With r²SCAN, we obtain for In migration by the interstitial mechanism in HfZrO4 [Pc] (ordered ferroelectric, charge +3) (remark: r2SCAN's barrier changed by +0.40 eV from the smaller supercell to the larger, so it may not be converged in the cell's size) a [1 0 0] migration barrier of 2.20 eV, an upper bound on the migration barrier in the (0 1 0) plane of 2.41 eV and an upper limit on E_mig for 3D diffusion of 2.80 eV.